Simulation summary

1. PbTiBa₂O₆ (P4mm), neutral F interstitial defect, 30-site supercell: vdW-DF-C09 calculated energy of the lowest unoccupied state relative to the highest occupied state 0.000 eV
2. Ge₃Si₅ (Pm), As-for-Si substitution (site 1 of 5), As doping level: 10%: GFN1-xTB (tight binding) calculated energy of the lowest unoccupied state relative to the highest occupied state 0.000 eV
3. AlGa₂As₃ (P3m1), neutral antisite Al on the As sublattice (next to 4 Ga), 24-site supercell: GGA-PBEsol calculated energy of the lowest unoccupied state relative to the highest occupied state 0.000 eV
4. orthorhombic barium lead oxide, N-for-O substitution (4-fold site), N doping level: 8.33%: RPBE (remark: doubtful: the moment doesn't fit the electron count, so bands are partly filled on this k-mesh) calculated energy of the lowest unoccupied state relative to the highest occupied state 0.000 eV
5. TeSe₅ (P1), Sb-for-Se substitution (site 1 of 5), Sb doping level: 4%: GGA-PBEsol calculated energy of the lowest unoccupied state relative to the highest occupied state 0.000 eV
6. Sn₄Se₅S₃ (Cm), Sb-for-S substitution (site 1 of 3), 1-in-6 replacement: GGA-PBEsol calculated energy of the lowest unoccupied state relative to the highest occupied state 0.000 eV
7. Al₅PSbAs₃ (P1), neutral vacant Al site (next to 2 As and 2 Sb), 30-site supercell: GGA-PBE calculated energy of the lowest unoccupied state relative to the highest occupied state 0.000 eV
8. In₃GaN₄ (P4̄3m), Cd-for-Ga substitution, 1-in-4 replacement: PBEsol+D3 calculated energy of the lowest unoccupied state relative to the highest occupied state 0.000 eV
9. GaInN₂ (P3m1), B-for-Ga substitution, 1-in-9 replacement: AM05 calculated energy of the lowest unoccupied state relative to the highest occupied state 0.288 eV
10. AlInAsSb (Pmm2): PBEsol+D3 calculated energy of the lowest unoccupied state relative to the highest occupied state 0.106 eV
11. In₄TeSe₂S (P3m1): WC calculated energy of the lowest unoccupied state relative to the highest occupied state 0.108 eV
12. K2Pt4Se3S3 (Cm), neutral Pt vacancy (site 3 of 3), 24-atom cell: B3LYP calculated energy of the lowest unoccupied state relative to the highest occupied state 0.784 eV
13. SnHfSSe₃ (P3m1), Cl-for-S substitution, 1-in-4 replacement: DFT-LDA calculated energy of the lowest unoccupied state relative to the highest occupied state 0.000 eV
14. TlMo₃Te₃ (P6₃/m), Se-for-Te substitution, Se doping level: 16.7%: GGA-PBE calculated energy of the lowest unoccupied state relative to the highest occupied state 0.000 eV
15. MoWS₄ (R3m), neutral vacant S site (site 2 of 4), 24-site supercell: PBE+D3(BJ) calculated energy of the lowest unoccupied state relative to the highest occupied state 0.110 eV
16. Ga₃PSb₂ (P3m1): PBE+D3(BJ) calculated energy of the lowest unoccupied state relative to the highest occupied state 0.000 eV